Relaxed structures from a DFT study of these cases:
- H2 adsorbed on β-Si3N4(0001) with 6.0 OH and 6.0 NH per nm², carrying the product of O-H* + Mo(NtBu)2(NMe2)2 → O-Mo(NtBu)2(NMe2)* + HNMe2
- the reaction Mo(NtBu)2(NMe2)* + H2 → MoH(NtBu)2* + HNMe2 on β-Si3N4(0001) with 6.0 OH and 6.0 NH per nm², carrying the product of O-H* + Mo(NtBu)2(NMe2)2 → O-Mo(NtBu)2(NMe2)* + HNMe2
- the reaction Mo(NtBu)2(NMe2)* + H2 → MoH(NtBu)(NHtBu)(NMe2)* on β-Si3N4(0001) with 6.0 OH and 6.0 NH per nm², carrying the product of O-H* + Mo(NtBu)2(NMe2)2 → O-Mo(NtBu)2(NMe2)* + HNMe2

They can include metastable forms and reference structures, such as a clean host or a free molecule. Learned potentials proposed many of the starting structures, and made any amorphous part.

A slab (C10H61MoN63O9Si45), relaxed in r2SCAN+rVV10 with the first 60 atoms held:
189
Lattice="13.1581 0 0 -6.5791 11.3953 0 0 0 30" pbc="T T F"
H 10.907 0.976 6
H 6.859 1.361 6
H 1.971 1.461 6
H 4.328 4.775 6
H 0.28 5.159 6
H 8.55 5.26 6
H -2.251 8.573 6
H 6.859 8.958 6
H 1.971 9.058 6
H 4.546 1.866 6.36
H -0.657 2.727 6.36
H 9.268 3.005 6.359
H -2.033 5.664 6.36
H 5.922 6.525 6.36
H 2.69 6.803 6.359
H 4.546 9.463 6.36
H -0.657 10.323 6.36
H -3.89 10.602 6.359
N 8.772 0 7.197
Si 10.487 0.212 7.197
Si 7.731 1.378 7.197
Si 1.52 2.207 7.197
N -0.203 2.392 7.197
N 4.609 2.426 7.197
N 8.752 2.779 7.197
N 2.193 3.798 7.197
Si 3.908 4.011 7.197
Si 1.152 5.177 7.197
Si 8.099 6.006 7.197
N -1.97 6.225 7.197
N 6.376 6.19 7.197
N 2.173 6.577 7.197
N -4.386 7.597 7.197
Si -2.672 7.809 7.197
Si 7.731 8.975 7.197
Si 1.52 9.804 7.197
N -0.203 9.989 7.197
N 4.609 10.023 7.197
N -4.406 10.375 7.197
N 4.386 0 8.649
N 10.985 1.02 8.649
N 1.97 1.372 8.649
N 6.782 1.406 8.649
Si 5.059 1.591 8.649
Si -1.152 2.42 8.649
Si 9.251 3.586 8.649
N -2.193 3.798 8.649
N 4.406 4.818 8.649
N 0.203 5.205 8.649
N 8.549 5.171 8.649
Si -1.52 5.39 8.649
Si 5.427 6.218 8.649
Si 2.672 7.384 8.649
N 4.386 7.597 8.649
N -2.173 8.617 8.649
N 1.97 8.969 8.649
N 6.782 9.003 8.649
Si 5.059 9.188 8.649
Si -1.152 10.017 8.649
Si -3.908 11.183 8.649
Si 10.488 0.2 10.1
Si 7.739 1.39 10.096
Si 1.509 2.214 10.097
N -0.218 2.393 10.098
N 4.616 2.412 10.099
N 8.764 2.789 10.097
N 2.194 3.804 10.12
Si 3.914 3.999 10.099
Si 1.161 5.192 10.098
Si 8.084 6.006 10.099
N -1.965 6.206 10.099
N 6.357 6.194 10.101
N 2.19 6.59 10.1
N -4.383 7.594 10.121
Si -2.662 7.794 10.1
Si 7.741 8.982 10.096
Si 1.502 9.805 10.097
N -0.223 9.993 10.102
N 4.617 10.008 10.104
N -4.397 10.387 10.098
N 2.189 11.393 10.117
N 1.974 1.394 11.544
N 6.799 1.434 11.55
N 0.221 5.233 11.549
N 1.941 8.97 11.549
N 6.8 8.99 11.544
N 10.975 1.004 11.55
Si 5.077 1.584 11.559
Si -1.166 2.401 11.561
Si 9.248 3.601 11.558
N 4.421 4.792 11.555
N 8.515 5.167 11.55
Si -1.501 5.382 11.561
Si 5.415 6.208 11.565
Si 2.667 7.403 11.563
N -2.157 8.585 11.553
Si 5.086 9.191 11.569
Si -1.17 10.001 11.565
Si -3.918 11.202 11.561
N 4.386 0.001 11.657
N 10.964 3.797 11.653
N 4.386 7.603 11.672
N -0.153 2.418 12.931
N -4.419 10.312 12.92
Si 10.48 0.237 13.027
Si 7.738 1.357 13.01
Si 1.527 2.206 13.008
N 4.564 2.434 12.976
N 8.769 2.73 12.968
Si 3.89 4.015 13.018
Si 1.148 5.149 13.015
Si 8.114 6.004 13.019
N -2.014 6.237 12.968
N 6.408 6.214 12.979
N 2.185 6.524 12.966
Si -2.689 7.822 13.024
Si 7.746 8.947 13.004
Si 1.536 9.815 13.012
N -0.17 10.017 12.972
N 4.593 10.063 12.978
N 2.194 11.391 13.132
N 2.196 3.796 13.157
N 8.775 7.579 13.152
H 4.086 1.803 13.619
H 9.542 2.642 13.627
H -2.49 5.613 13.62
H 2.963 6.426 13.618
H 6.114 6.945 13.627
H -0.473 10.735 13.629
H -0.578 2.887 13.723
H 4.158 9.439 13.656
H -3.918 10.55 13.767
H 6.01 1.955 14.196
H 8.451 4.208 14.212
H 5.276 5.206 14.213
H -0.574 5.783 14.18
H 1.876 8.019 14.202
H -1.291 8.981 14.227
O 10.875 1.143 14.323
O 1.992 1.336 14.298
O 6.756 1.341 14.316
O 4.368 4.871 14.329
O 0.173 5.174 14.326
O 8.625 5.159 14.321
O -2.197 8.647 14.342
O 6.788 8.917 14.331
O 2.047 8.971 14.316
H 6.136 9.634 14.305
H 11.639 0.91 14.898
H -1.945 11.109 15.625
H 4.924 9.283 15.869
H 3.781 10.653 15.897
Mo 1.257 1.145 16.09
N 12.818 0.363 16.29
H 4.974 1.212 16.514
H 2.055 4.728 16.47
C 4.455 10.041 16.496
C 4.85 0.132 16.611
H 3.061 3.29 16.643
N 0.981 2.951 16.725
H -0.324 4.574 16.665
H -3.233 9.232 16.726
H -1.111 2.992 16.839
N 2.503 0.365 17.01
C 2.15 3.773 16.998
H -0.786 11.105 16.964
C -0.254 3.591 17.138
H 3.849 9.512 17.234
C 5.504 10.891 17.22
H 7.017 9.35 17.283
C -2.874 11.197 17.574
H 10.66 1.08 17.657
C -3.032 9.679 17.701
C 6.458 9.975 17.981
H 2.25 3.973 18.073
H -2.109 9.247 18.093
C 11.357 0.435 18.195
H -0.276 3.728 18.227
H -3.848 9.431 18.38
H -5.99 10.558 18.568
H 12.074 1.06 18.729
H 5.892 9.328 18.656
C 3.956 0.433 18.946
H 4.043 1.517 18.86
H 4.213 11.244 18.923
H 4.883 0.041 19.37
H 1.235 1.967 19.424
H 3.137 0.204 19.628
H 1.042 2.245 20.086

A slab (C10H61MoN63O9Si45), relaxed in r2SCAN+rVV10 with the first 60 atoms held:
189
Lattice="13.1581 0 0 -6.5791 11.3953 0 0 0 30" pbc="T T F"
H 10.907 0.976 6
H 6.859 1.361 6
H 1.971 1.461 6
H 4.328 4.775 6
H 0.28 5.159 6
H 8.55 5.26 6
H -2.251 8.573 6
H 6.859 8.958 6
H 1.971 9.058 6
H 4.546 1.866 6.36
H -0.657 2.727 6.36
H 9.268 3.005 6.359
H -2.033 5.664 6.36
H 5.922 6.525 6.36
H 2.69 6.803 6.359
H 4.546 9.463 6.36
H -0.657 10.323 6.36
H -3.89 10.602 6.359
N 8.772 0 7.197
Si 10.487 0.212 7.197
Si 7.731 1.378 7.197
Si 1.52 2.207 7.197
N -0.203 2.392 7.197
N 4.609 2.426 7.197
N 8.752 2.779 7.197
N 2.193 3.798 7.197
Si 3.908 4.011 7.197
Si 1.152 5.177 7.197
Si 8.099 6.006 7.197
N -1.97 6.225 7.197
N 6.376 6.19 7.197
N 2.173 6.577 7.197
N -4.386 7.597 7.197
Si -2.672 7.809 7.197
Si 7.731 8.975 7.197
Si 1.52 9.804 7.197
N -0.203 9.989 7.197
N 4.609 10.023 7.197
N -4.406 10.375 7.197
N 4.386 0 8.649
N 10.985 1.02 8.649
N 1.97 1.372 8.649
N 6.782 1.406 8.649
Si 5.059 1.591 8.649
Si -1.152 2.42 8.649
Si 9.251 3.586 8.649
N -2.193 3.798 8.649
N 4.406 4.818 8.649
N 0.203 5.205 8.649
N 8.549 5.171 8.649
Si -1.52 5.39 8.649
Si 5.427 6.218 8.649
Si 2.672 7.384 8.649
N 4.386 7.597 8.649
N -2.173 8.617 8.649
N 1.97 8.969 8.649
N 6.782 9.003 8.649
Si 5.059 9.188 8.649
Si -1.152 10.017 8.649
Si -3.908 11.183 8.649
Si 10.488 0.202 10.099
Si 7.738 1.39 10.098
Si 1.507 2.212 10.1
N -0.22 2.394 10.102
N 4.611 2.409 10.099
N 8.764 2.79 10.098
N 2.193 3.802 10.12
Si 3.914 3.998 10.098
Si 1.162 5.193 10.096
Si 8.085 6.006 10.098
N -1.964 6.205 10.1
N 6.359 6.19 10.099
N 2.19 6.591 10.101
N -4.379 7.592 10.114
Si -2.661 7.794 10.099
Si 7.742 8.978 10.095
Si 1.502 9.805 10.1
N -0.223 9.996 10.1
N 4.618 10.011 10.1
N -4.4 10.388 10.099
N 2.189 11.394 10.117
N 10.964 1.017 11.546
N 6.793 1.434 11.548
N 0.221 5.232 11.547
N 8.518 5.167 11.549
N -2.155 8.588 11.55
N 6.802 8.974 11.54
N 1.958 1.386 11.553
Si 5.071 1.583 11.56
Si -1.168 2.403 11.564
Si 9.246 3.601 11.561
N 4.42 4.791 11.553
Si -1.5 5.386 11.564
Si 5.415 6.207 11.562
Si 2.673 7.409 11.563
N 1.94 8.972 11.551
Si 5.087 9.19 11.564
Si -1.166 10.003 11.565
Si -3.925 11.197 11.566
N -2.193 3.801 11.666
N 4.391 7.599 11.659
N -2.199 11.394 11.664
N 4.59 10.08 12.928
N -4.427 10.31 12.934
Si 10.467 0.222 13.013
Si 7.728 1.36 13.012
Si 1.527 2.209 13.017
N -0.168 2.408 12.96
N 4.559 2.438 12.972
N 8.754 2.739 12.973
Si 3.885 4.018 13.014
Si 1.156 5.163 13.008
Si 8.117 6.007 13.016
N -2.004 6.244 12.974
N 6.41 6.213 12.976
N 2.19 6.532 12.964
Si -2.689 7.825 13.017
Si 7.731 8.941 13.002
Si 1.546 9.813 13.023
N -0.165 10.017 12.969
N 8.764 0.005 13.137
N 2.189 3.801 13.146
N 8.779 7.579 13.131
H 4.092 1.811 13.627
H 9.532 2.632 13.625
H -2.487 5.623 13.623
H 2.957 6.45 13.63
H 6.097 6.919 13.642
H -0.469 10.735 13.626
H -0.512 3.045 13.675
H -3.815 10.449 13.729
H 4.537 9.519 13.77
H 6.01 1.971 14.211
H 8.462 4.218 14.22
H 5.275 5.192 14.217
H -0.568 5.794 14.174
H 1.856 8.035 14.248
H -1.307 9 14.224
O 6.743 1.34 14.317
O 2.031 1.36 14.312
O 4.363 4.871 14.327
O 0.172 5.173 14.311
O 8.629 5.171 14.325
O -2.215 8.671 14.334
O 6.747 8.898 14.307
O 2.029 8.985 14.343
O 10.847 1.059 14.363
H 11.766 1.316 14.514
H 6.845 9.673 14.9
H -1.713 4.011 15.457
Mo 1.333 1.104 16.101
H 10.437 2.729 16.161
N -0.105 2.075 16.382
H 4.643 2.959 16.384
C -2.041 3.549 16.39
H -3.843 9.942 16.394
H 5.16 1.258 16.451
N -5.84 10.643 16.465
H 0.468 4.691 16.64
H 8.095 8.685 16.576
H 5.239 10.926 16.651
H 5.786 9.246 16.825
C -4.793 9.704 16.876
H 10.579 4.304 16.967
C 4.915 2.136 17.05
C 6.025 10.291 17.055
N 2.62 1.46 17.21
C -0.83 3.047 17.184
C 0.092 4.212 17.544
H 5.808 2.423 17.61
C 3.761 1.825 18.01
H -4.65 9.727 17.964
H 0.933 3.852 18.135
H -0.458 4.951 18.131
H 6.048 10.394 18.147
H 11.21 1.492 18.213
H 3.199 3.905 18.237
H -2.23 11.151 18.295
C -1.304 2.338 18.458
C 4.121 0.632 18.903
C 3.442 3.05 18.868
H -0.444 1.975 19.025
H 11.29 3.033 19.084
H 4.996 0.872 19.51
H 2.596 2.847 19.528
H 4.307 3.308 19.482
H 3.29 0.391 19.567
H 0.456 0.069 20.464
H -5.64 10.969 20.733

A slab (C10H59MoN63O9Si45), relaxed in r2SCAN+rVV10 with the first 60 atoms held:
187
Lattice="13.1581 0 0 -6.5791 11.3953 0 0 0 30" pbc="T T F"
H 10.907 0.976 6
H 6.859 1.361 6
H 1.971 1.461 6
H 4.328 4.775 6
H 0.28 5.159 6
H 8.55 5.26 6
H -2.251 8.573 6
H 6.859 8.958 6
H 1.971 9.058 6
H 4.546 1.866 6.36
H -0.657 2.727 6.36
H 9.268 3.005 6.359
H -2.033 5.664 6.36
H 5.922 6.525 6.36
H 2.69 6.803 6.359
H 4.546 9.463 6.36
H -0.657 10.323 6.36
H -3.89 10.602 6.359
N 8.772 0 7.197
Si 10.487 0.212 7.197
Si 7.731 1.378 7.197
Si 1.52 2.207 7.197
N -0.203 2.392 7.197
N 4.609 2.426 7.197
N 8.752 2.779 7.197
N 2.193 3.798 7.197
Si 3.908 4.011 7.197
Si 1.152 5.177 7.197
Si 8.099 6.006 7.197
N -1.97 6.225 7.197
N 6.376 6.19 7.197
N 2.173 6.577 7.197
N -4.386 7.597 7.197
Si -2.672 7.809 7.197
Si 7.731 8.975 7.197
Si 1.52 9.804 7.197
N -0.203 9.989 7.197
N 4.609 10.023 7.197
N -4.406 10.375 7.197
N 4.386 0 8.649
N 10.985 1.02 8.649
N 1.97 1.372 8.649
N 6.782 1.406 8.649
Si 5.059 1.591 8.649
Si -1.152 2.42 8.649
Si 9.251 3.586 8.649
N -2.193 3.798 8.649
N 4.406 4.818 8.649
N 0.203 5.205 8.649
N 8.549 5.171 8.649
Si -1.52 5.39 8.649
Si 5.427 6.218 8.649
Si 2.672 7.384 8.649
N 4.386 7.597 8.649
N -2.173 8.617 8.649
N 1.97 8.969 8.649
N 6.782 9.003 8.649
Si 5.059 9.188 8.649
Si -1.152 10.017 8.649
Si -3.908 11.183 8.649
N 8.771 0 10.121
Si 10.492 0.198 10.098
Si 7.739 1.391 10.098
Si 1.51 2.213 10.098
N -0.219 2.394 10.101
N 4.615 2.412 10.098
N 8.767 2.789 10.099
N 2.193 3.805 10.115
Si 3.913 3.998 10.096
Si 1.16 5.192 10.098
Si 8.085 6.007 10.099
N -1.968 6.205 10.098
N 6.359 6.195 10.099
N 2.185 6.593 10.101
N -4.384 7.595 10.12
Si -2.664 7.796 10.1
Si 7.739 8.984 10.098
Si 1.501 9.807 10.098
N -0.224 9.995 10.103
N 4.614 10.005 10.101
N -4.398 10.389 10.101
N 1.967 1.395 11.546
N 4.419 4.796 11.545
N 0.217 5.233 11.548
N 6.795 8.989 11.543
N 10.994 0.993 11.551
N 6.798 1.433 11.55
Si 5.075 1.587 11.56
Si -1.156 2.399 11.569
Si 9.249 3.602 11.561
N 8.519 5.169 11.55
Si -1.505 5.384 11.561
Si 5.414 6.208 11.56
Si 2.66 7.406 11.564
N -2.162 8.589 11.553
N 1.939 8.976 11.552
Si 5.082 9.18 11.561
Si -1.174 10.005 11.566
Si -3.922 11.203 11.569
N 4.383 0.004 11.657
N -2.189 3.792 11.665
N 4.381 7.597 11.666
N -4.436 10.322 12.929
Si 10.469 0.218 13.012
Si 7.73 1.361 13.015
Si 1.551 2.216 13.016
N -0.154 2.408 12.971
N 4.567 2.445 12.97
N 8.764 2.731 12.969
Si 3.89 4.024 13.007
Si 1.146 5.163 13.013
Si 8.113 6.009 13.018
N -2.027 6.236 12.962
N 6.407 6.217 12.973
N 2.171 6.543 12.976
Si -2.696 7.824 13.023
Si 7.733 8.954 13.014
Si 1.53 9.818 13.017
N -0.172 10.022 12.972
N 4.573 10.04 12.971
N 8.77 0.001 13.145
N 2.194 3.815 13.132
N 8.767 7.588 13.156
H 4.084 1.82 13.615
H 9.539 2.635 13.625
H -0.483 3.095 13.648
H -2.493 5.615 13.621
H 2.95 6.44 13.626
H 6.116 6.951 13.619
H 4.102 9.417 13.628
H -0.486 10.727 13.639
H -4.002 10.618 13.797
H 6.006 1.956 14.219
H 8.444 4.216 14.22
H 5.281 5.229 14.177
H -0.58 5.753 14.212
H 1.872 8.035 14.233
H -1.279 8.959 14.226
H 6.028 9.566 14.226
O 10.9 1.079 14.332
O 6.75 1.337 14.322
O 2.095 1.374 14.282
O 4.374 4.895 14.303
O 0.158 5.127 14.316
O 8.623 5.166 14.321
O -2.188 8.635 14.34
O 6.75 8.922 14.323
O 2.053 8.986 14.324
H 11.846 1.285 14.386
H -1.62 10.558 15.928
H 2.742 5.366 16.125
Mo 1.755 1.353 16.213
H 4.919 11.057 16.48
N -0.133 1.094 16.641
H 4.675 3.85 16.643
H -3.347 8.82 16.585
H 6.559 10.387 16.622
H 11.154 2.046 16.668
H -0.608 3.139 16.79
N 2.647 0.002 16.867
N 2.2 2.875 16.929
H 5.277 0.55 16.983
C -1.578 10.89 16.966
C 5.895 11.179 16.964
C -1.004 2.171 17.095
C 2.379 5.269 17.147
H 1.292 5.358 17.141
H -0.805 10.317 17.482
C -3.321 9.191 17.609
C -2.942 10.676 17.631
C 4.328 3.772 17.674
C 2.804 3.914 17.726
H 2.798 6.079 17.749
H 5.75 11.077 18.048
H 4.635 2.807 18.08
H -4.303 9.046 18.064
H -1.1 2.156 18.189
H -2.588 8.61 18.173
H 4.8 4.562 18.262
H 3.921 0.864 19.082
C -2.923 11.201 19.068
C 2.298 3.771 19.165
H 1.211 3.864 19.195
H -3.905 11.083 19.529
H 2.573 2.796 19.571
H -2.189 10.651 19.662
H 2.732 4.55 19.795

A slab (C10H61MoN63O9Si45), relaxed in r2SCAN+rVV10 with the first 60 atoms held:
189
Lattice="13.1581 0 0 -6.5791 11.3953 0 0 0 30" pbc="T T F"
H 10.907 0.976 6
H 6.859 1.361 6
H 1.971 1.461 6
H 4.328 4.775 6
H 0.28 5.159 6
H 8.55 5.26 6
H -2.251 8.573 6
H 6.859 8.958 6
H 1.971 9.058 6
H 4.546 1.866 6.36
H -0.657 2.727 6.36
H 9.268 3.005 6.359
H -2.033 5.664 6.36
H 5.922 6.525 6.36
H 2.69 6.803 6.359
H 4.546 9.463 6.36
H -0.657 10.323 6.36
H -3.89 10.602 6.359
N 8.772 0 7.197
Si 10.487 0.212 7.197
Si 7.731 1.378 7.197
Si 1.52 2.207 7.197
N -0.203 2.392 7.197
N 4.609 2.426 7.197
N 8.752 2.779 7.197
N 2.193 3.798 7.197
Si 3.908 4.011 7.197
Si 1.152 5.177 7.197
Si 8.099 6.006 7.197
N -1.97 6.225 7.197
N 6.376 6.19 7.197
N 2.173 6.577 7.197
N -4.386 7.597 7.197
Si -2.672 7.809 7.197
Si 7.731 8.975 7.197
Si 1.52 9.804 7.197
N -0.203 9.989 7.197
N 4.609 10.023 7.197
N -4.406 10.375 7.197
N 4.386 0 8.649
N 10.985 1.02 8.649
N 1.97 1.372 8.649
N 6.782 1.406 8.649
Si 5.059 1.591 8.649
Si -1.152 2.42 8.649
Si 9.251 3.586 8.649
N -2.193 3.798 8.649
N 4.406 4.818 8.649
N 0.203 5.205 8.649
N 8.549 5.171 8.649
Si -1.52 5.39 8.649
Si 5.427 6.218 8.649
Si 2.672 7.384 8.649
N 4.386 7.597 8.649
N -2.173 8.617 8.649
N 1.97 8.969 8.649
N 6.782 9.003 8.649
Si 5.059 9.188 8.649
Si -1.152 10.017 8.649
Si -3.908 11.183 8.649
Si 10.488 0.202 10.099
Si 7.738 1.39 10.097
Si 1.507 2.211 10.101
N -0.221 2.394 10.102
N 4.611 2.409 10.099
N 8.764 2.79 10.098
N 2.193 3.802 10.121
Si 3.913 3.998 10.098
Si 1.162 5.193 10.097
Si 8.085 6.006 10.098
N -1.964 6.205 10.1
N 6.36 6.189 10.099
N 2.19 6.591 10.1
N -4.379 7.592 10.114
Si -2.661 7.794 10.099
Si 7.743 8.978 10.094
Si 1.502 9.805 10.1
N -0.223 9.996 10.1
N 4.618 10.011 10.1
N -4.4 10.388 10.099
N 2.189 11.394 10.118
N 10.965 1.015 11.547
N 6.794 1.434 11.548
N 0.222 5.232 11.548
N 8.517 5.167 11.55
N -2.155 8.588 11.55
N 6.802 8.974 11.539
N 1.957 1.387 11.555
Si 5.072 1.583 11.56
Si -1.169 2.403 11.564
Si 9.246 3.601 11.561
N 4.42 4.79 11.553
Si -1.499 5.386 11.564
Si 5.415 6.207 11.561
Si 2.673 7.41 11.562
N 1.94 8.972 11.551
Si 5.088 9.19 11.563
Si -1.166 10.003 11.565
Si -3.925 11.198 11.567
N -2.193 3.801 11.665
N 4.391 7.599 11.658
N -2.2 11.394 11.664
N 4.59 10.077 12.929
N -4.428 10.31 12.935
Si 10.468 0.219 13.013
Si 7.73 1.359 13.011
Si 1.525 2.209 13.02
N -0.17 2.411 12.961
N 4.559 2.438 12.972
N 8.758 2.735 12.972
Si 3.885 4.018 13.014
Si 1.158 5.164 13.008
Si 8.116 6.006 13.015
N -2.006 6.243 12.974
N 6.409 6.217 12.976
N 2.192 6.532 12.963
Si -2.689 7.825 13.017
Si 7.731 8.941 13
Si 1.545 9.811 13.023
N -0.166 10.018 12.969
N 8.765 0.003 13.139
N 2.189 3.8 13.148
N 8.779 7.578 13.131
H 4.093 1.811 13.628
H 9.535 2.631 13.624
H -2.487 5.621 13.624
H 2.959 6.45 13.629
H 6.094 6.921 13.641
H -0.47 10.735 13.626
H -0.515 3.048 13.675
H -3.817 10.45 13.73
H 4.529 9.513 13.768
H 6.011 1.975 14.202
H 8.462 4.217 14.218
H 5.275 5.194 14.214
H -0.564 5.8 14.174
H 1.853 8.031 14.243
H -1.307 9 14.225
O 6.742 1.343 14.315
O 2.02 1.36 14.319
O 4.362 4.875 14.324
O 0.176 5.179 14.312
O 8.627 5.17 14.324
O -2.216 8.67 14.334
O 6.748 8.896 14.305
O 2.024 8.981 14.341
O 10.85 1.055 14.366
H 11.769 1.315 14.513
H 6.831 9.68 14.887
H -1.675 4.03 15.417
Mo 1.324 1.108 16.111
H 10.438 2.769 16.107
C -2.032 3.58 16.344
H 5.145 1.466 16.359
N -0.111 2.084 16.389
H 4.507 3.126 16.4
H -3.867 9.932 16.417
N -5.858 10.652 16.474
H 8.056 8.686 16.573
H 5.225 10.96 16.632
H 0.485 4.691 16.666
H 5.743 9.266 16.768
H 10.588 4.347 16.904
C -4.824 9.698 16.887
C 4.86 2.293 17.011
C 5.993 10.301 17.032
N 2.62 1.46 17.213
C -0.849 3.063 17.171
H 5.751 2.614 17.557
C 0.078 4.216 17.559
C 3.771 1.844 17.992
H -4.692 9.707 17.975
H -0.477 4.961 18.133
H 5.998 10.374 18.125
H -2.091 11.195 18.099
H 11.14 1.523 18.162
H 0.897 3.842 18.172
C 11.786 2.361 18.429
H 3.121 3.872 18.388
C 4.251 0.619 18.779
C 3.414 2.983 18.947
H -0.54 1.987 19.028
H 11.208 3.064 19.032
H 5.151 0.871 19.343
H 3.485 0.283 19.478
H 1.087 0.215 19.639
H 2.591 2.692 19.603
H 4.278 3.233 19.566
H -5.725 11.308 20.277

A slab (C8H54MoN62O9Si45), relaxed in r2SCAN+rVV10 with the first 60 atoms held:
179
Lattice="13.1581 0 0 -6.5791 11.3953 0 0 0 30" pbc="T T F"
H 10.907 0.976 6
H 6.859 1.361 6
H 1.971 1.461 6
H 4.328 4.775 6
H 0.28 5.159 6
H 8.55 5.26 6
H -2.251 8.573 6
H 6.859 8.958 6
H 1.971 9.058 6
H 4.546 1.866 6.36
H -0.657 2.727 6.36
H 9.268 3.005 6.359
H -2.033 5.664 6.36
H 5.922 6.525 6.36
H 2.69 6.803 6.359
H 4.546 9.463 6.36
H -0.657 10.323 6.36
H -3.89 10.602 6.359
N 8.772 0 7.197
Si 10.487 0.212 7.197
Si 7.731 1.378 7.197
Si 1.52 2.207 7.197
N -0.203 2.392 7.197
N 4.609 2.426 7.197
N 8.752 2.779 7.197
N 2.193 3.798 7.197
Si 3.908 4.011 7.197
Si 1.152 5.177 7.197
Si 8.099 6.006 7.197
N -1.97 6.225 7.197
N 6.376 6.19 7.197
N 2.173 6.577 7.197
N -4.386 7.597 7.197
Si -2.672 7.809 7.197
Si 7.731 8.975 7.197
Si 1.52 9.804 7.197
N -0.203 9.989 7.197
N 4.609 10.023 7.197
N -4.406 10.375 7.197
N 4.386 0 8.649
N 10.985 1.02 8.649
N 1.97 1.372 8.649
N 6.782 1.406 8.649
Si 5.059 1.591 8.649
Si -1.152 2.42 8.649
Si 9.251 3.586 8.649
N -2.193 3.798 8.649
N 4.406 4.818 8.649
N 0.203 5.205 8.649
N 8.549 5.171 8.649
Si -1.52 5.39 8.649
Si 5.427 6.218 8.649
Si 2.672 7.384 8.649
N 4.386 7.597 8.649
N -2.173 8.617 8.649
N 1.97 8.969 8.649
N 6.782 9.003 8.649
Si 5.059 9.188 8.649
Si -1.152 10.017 8.649
Si -3.908 11.183 8.649
N 8.77 0 10.118
Si 10.491 0.199 10.1
Si 7.739 1.391 10.098
Si 1.508 2.213 10.098
N -0.22 2.393 10.101
N 4.614 2.411 10.099
N 8.766 2.79 10.099
N 2.193 3.803 10.119
Si 3.913 3.998 10.097
Si 1.159 5.192 10.098
Si 8.085 6.007 10.099
N -1.967 6.205 10.1
N 6.359 6.193 10.099
N 2.187 6.59 10.099
N -4.383 7.595 10.119
Si -2.664 7.795 10.101
Si 7.741 8.984 10.097
Si 1.501 9.807 10.097
N -0.224 9.995 10.102
N 4.615 10.007 10.101
N -4.398 10.389 10.1
N 1.967 1.391 11.549
N 6.799 1.432 11.55
N 4.42 4.793 11.548
N 0.218 5.234 11.549
N 1.942 8.973 11.547
N 6.798 8.996 11.542
N 10.989 0.995 11.555
Si 5.077 1.585 11.561
Si -1.164 2.401 11.566
Si 9.246 3.603 11.563
N 8.518 5.17 11.551
Si -1.504 5.386 11.566
Si 5.417 6.206 11.561
Si 2.667 7.406 11.559
N -2.162 8.589 11.553
Si 5.084 9.181 11.56
Si -1.171 10.002 11.567
Si -3.92 11.2 11.566
N 4.384 0.002 11.662
N -2.192 3.797 11.664
N 4.386 7.597 11.66
N -4.433 10.323 12.93
Si 10.477 0.214 13.021
Si 7.735 1.355 13.013
Si 1.533 2.218 13.005
N -0.16 2.41 12.955
N 4.567 2.444 12.971
N 8.762 2.731 12.971
Si 3.889 4.023 13.01
Si 1.152 5.167 13.012
Si 8.113 6.01 13.02
N -2.017 6.244 12.97
N 6.406 6.213 12.976
N 2.186 6.537 12.964
Si -2.695 7.828 13.026
Si 7.731 8.952 13.012
Si 1.535 9.814 13.013
N -0.168 10.015 12.969
N 4.579 10.037 12.971
N 2.192 3.809 13.142
N 8.767 7.588 13.149
N 2.195 11.392 13.132
H 4.104 1.818 13.628
H 9.535 2.641 13.629
H -2.483 5.622 13.631
H 2.959 6.442 13.622
H 6.115 6.948 13.622
H 4.114 9.416 13.632
H -0.479 10.718 13.639
H -0.521 3.009 13.694
H -3.898 10.523 13.766
H 6.024 1.958 14.23
H 8.454 4.22 14.231
H 5.272 5.223 14.199
H -0.555 5.8 14.209
H 1.874 8.031 14.23
H 6.035 9.558 14.249
O 6.755 1.324 14.321
O 2.037 1.393 14.322
O 4.364 4.888 14.314
O 0.185 5.176 14.326
O 8.628 5.172 14.324
O -2.218 8.66 14.343
O 6.753 8.909 14.322
H -1.305 8.974 14.261
O 2.059 8.981 14.317
O 10.862 1.05 14.365
H 11.78 1.25 14.588
H -1.689 4.097 15.47
H 10.409 2.748 15.944
Mo 1.517 1.542 16.173
H 5.095 3.071 16.254
C 11.039 3.556 16.315
N -0.105 2.165 16.434
H 3.367 4.844 16.659
H 10.417 4.253 16.879
H 1.384 0.071 17.034
H 0.241 4.765 17.062
N 2.691 2.323 17.167
C -1.005 3.004 17.212
H 5.243 1.674 17.343
C 5.054 2.747 17.296
C 3.401 4.584 17.717
H 5.84 3.267 17.847
C -0.224 4.156 17.839
H 11.021 1.267 17.853
C 3.681 3.087 17.888
H 2.459 4.863 18.186
H 4.205 5.153 18.188
C 11.545 2.113 18.301
H -0.895 4.785 18.427
H 0.555 3.766 18.495
H 10.834 2.691 18.895
H -0.83 1.73 18.957
C 3.611 2.684 19.363
H 3.801 1.617 19.477
H 2.625 2.907 19.773
H 4.36 3.237 19.934
